formula  space group  case  theory  remark  result
Co7Mn  Fm-3m  -  r²SCAN+DMFT at 600 K with a fixed double counting, paramagnetic, with an assumed rate for phonons  -  DMFT-calculated specific electrical resistance at 600 K 28 uOhm cm; thermoelectric power calculated within DMFT at 600 K 10.1 uV/K
Ca3O7Ru2  Cmc2_1  -  r²SCAN+DMFT at 600 K, paramagnetic, with an assumed rate for phonons  -  DMFT-calculated specific electrical resistance at 600 K 543 uOhm cm
BFe  Cmcm  -  r²SCAN+DMFT at 600 K with a fixed double counting, paramagnetic, with an assumed rate for phonons  -  DMFT-calculated specific electrical resistance at 600 K 97 uOhm cm
Ba2Ru3O10  C2/m  -  r²SCAN+DMFT at 600 K, paramagnetic, with an assumed rate for phonons  -  DMFT-calculated specific electrical resistance at 600 K 260 uOhm cm
Ho2Co12Si7  P-6  -  r²SCAN+DMFT at 600 K with a fixed double counting, paramagnetic, with an assumed rate for phonons  with mostly assumed scattering  DMFT-calculated specific electrical resistance at 600 K 237 uOhm cm; thermoelectric power calculated within DMFT at 600 K -10.4 uV/K
BaNd2Mn2O7  I4/mmm  -  PBEsol+DMFT at 600 K, paramagnetic, with an assumed rate for phonons  -  DMFT-calculated specific electrical resistance at 600 K 944 uOhm cm; thermoelectric power calculated within DMFT at 600 K -7.9 uV/K
Fe5Ni  Cmmm  -  r²SCAN+DMFT at 600 K with a fixed double counting, paramagnetic, with an assumed rate for phonons  -  DMFT-calculated specific electrical resistance at 600 K 72 uOhm cm; S(600 K) from paramagnetic DMFT -1 uV/K
Co7Ni6  R-3m  -  r²SCAN+DMFT at 600 K with a fixed double counting, paramagnetic, with an assumed rate for phonons  -  DMFT-calculated specific electrical resistance at 600 K 56 uOhm cm
B2Co2Gd  I4/mmm  -  r²SCAN+DMFT at 600 K with a fixed double counting, paramagnetic, with an assumed rate for phonons  with mostly assumed scattering  DMFT-calculated specific electrical resistance at 600 K 40 uOhm cm; thermoelectric power calculated within DMFT at 600 K -10 uV/K
FeMn3  Immm  double counting: fixed, bands: r2scan, kelvin: 600  r²SCAN+DMFT at 600 K with a fixed double counting, paramagnetic, with an assumed rate for phonons  -  DMFT-calculated specific electrical resistance at 600 K 69 uOhm cm; S(600 K) from paramagnetic DMFT -1 uV/K
N3Sc2Ti2  C2/m  -  r²SCAN+DMFT at 600 K, paramagnetic, with an assumed rate for phonons  with mostly assumed scattering  DMFT-calculated specific electrical resistance at 600 K 93 uOhm cm; thermoelectric power calculated within DMFT at 600 K 0.8 uV/K
Mn6SmSn6  P6/mmm  -  r²SCAN+DMFT at 600 K with a fixed double counting, paramagnetic, with an assumed rate for phonons  -  DMFT-calculated specific electrical resistance at 600 K 217 uOhm cm; S(600 K) from paramagnetic DMFT -1 uV/K
Co4FeGa  C2/m  -  r²SCAN+DMFT at 600 K with a fixed double counting, paramagnetic, with an assumed rate for phonons  -  DMFT-calculated specific electrical resistance at 600 K 105 uOhm cm; thermoelectric power calculated within DMFT at 600 K -5.4 uV/K
MnCuGa  P63/mmc  -  r²SCAN+DMFT at 600 K with a fixed double counting, paramagnetic, with an assumed rate for phonons  -  DMFT-calculated specific electrical resistance at 600 K 190 uOhm cm; S(600 K) from paramagnetic DMFT 9 uV/K
L21 AlCo2Zr  -  -  r²SCAN+DMFT at 600 K with a fixed double counting, paramagnetic, with an assumed rate for phonons  -  DMFT-calculated specific electrical resistance at 600 K 96 uOhm cm
B6Co21Ge2  Fm-3m  -  r²SCAN+DMFT at 600 K with a fixed double counting, paramagnetic, with an assumed rate for phonons  -  DMFT-calculated specific electrical resistance at 600 K 80 uOhm cm
RbMn2Se4  P2/m  -  r²SCAN+DMFT at 600 K with a fixed double counting, paramagnetic, with an assumed rate for phonons  -  DMFT-calculated specific electrical resistance at 600 K 505 uOhm cm; thermoelectric power calculated within DMFT at 600 K -43.8 uV/K
ScFeCo2  R-3m  -  r²SCAN+DMFT at 600 K with a fixed double counting, paramagnetic, with an assumed rate for phonons  -  DMFT-calculated specific electrical resistance at 600 K 115 uOhm cm; thermoelectric power calculated within DMFT at 600 K -4 uV/K
cubic Heusler GaMnNi2  -  -  r²SCAN+DMFT at 600 K with a fixed double counting, paramagnetic, with an assumed rate for phonons  -  DMFT-calculated specific electrical resistance at 600 K 74 uOhm cm; S(600 K) from paramagnetic DMFT 6 uV/K
ScMn6Ge6  P6/mmm  -  r²SCAN+DMFT at 600 K with a fixed double counting, paramagnetic, with an assumed rate for phonons  -  DMFT-calculated specific electrical resistance at 600 K 160 uOhm cm; S(600 K) from paramagnetic DMFT -4 uV/K
Co7Fe  Fm-3m  -  r²SCAN+DMFT at 600 K with a fixed double counting, paramagnetic, with an assumed rate for phonons  -  DMFT-calculated specific electrical resistance at 600 K 26 uOhm cm
Al8CaFe4  I4/mmm  -  r²SCAN+DMFT at 600 K with a fixed double counting, paramagnetic, with an assumed rate for phonons  -  DMFT-calculated specific electrical resistance at 600 K 87 uOhm cm
Co2Fe8Si  C2/m  double counting: fixed, bands: r2scan, kelvin: 600  r²SCAN+DMFT at 600 K with a fixed double counting, paramagnetic, with an assumed rate for phonons  -  DMFT-calculated specific electrical resistance at 600 K 89 uOhm cm; thermoelectric power calculated within DMFT at 600 K -0.4 uV/K
CoMn8  I4/mmm  -  r²SCAN+DMFT at 600 K with a fixed double counting, paramagnetic, with an assumed rate for phonons  -  DMFT-calculated specific electrical resistance at 600 K 123 uOhm cm; S(600 K) from paramagnetic DMFT -7 uV/K
YMn6Ge6  P6/mmm  -  r²SCAN+DMFT at 600 K with a fixed double counting, paramagnetic, with an assumed rate for phonons  -  DMFT-calculated specific electrical resistance at 600 K 174 uOhm cm; S(600 K) from paramagnetic DMFT -5 uV/K
orthorhombic MnCoSi  Pnma  -  r²SCAN+DMFT at 600 K with a fixed double counting, paramagnetic, with an assumed rate for phonons  -  DMFT-calculated specific electrical resistance at 600 K 194 uOhm cm; S(600 K) from paramagnetic DMFT -14 uV/K
Fe10NdRe2  Immm  -  r²SCAN+DMFT at 600 K with a fixed double counting, paramagnetic, with an assumed rate for phonons  -  DMFT-calculated specific electrical resistance at 600 K 89 uOhm cm
Heusler MnNi2Sn  Fm-3m  -  r²SCAN+DMFT at 600 K with a fixed double counting, paramagnetic, with an assumed rate for phonons  -  DMFT-calculated specific electrical resistance at 600 K 84 uOhm cm
Co6Fe5Ga  Immm  -  r²SCAN+DMFT at 600 K with a fixed double counting, paramagnetic, with an assumed rate for phonons  -  DMFT-calculated specific electrical resistance at 600 K 126 uOhm cm; thermoelectric power calculated within DMFT at 600 K -9.9 uV/K
AlGaMn  Amm2  -  r²SCAN+DMFT at 600 K with a fixed double counting, paramagnetic, with an assumed rate for phonons  -  DMFT-calculated specific electrical resistance at 600 K 116 uOhm cm
CoGeMn  P6_3mc  -  r²SCAN+DMFT at 600 K with a fixed double counting, paramagnetic, with an assumed rate for phonons  -  DMFT-calculated specific electrical resistance at 600 K 151 uOhm cm; thermoelectric power calculated within DMFT at 600 K 19.2 uV/K
Co4Mn3Si  I4/mmm  -  r²SCAN+DMFT at 600 K with a fixed double counting, paramagnetic, with an assumed rate for phonons  -  DMFT-calculated specific electrical resistance at 600 K 172 uOhm cm; S(600 K) from paramagnetic DMFT 11 uV/K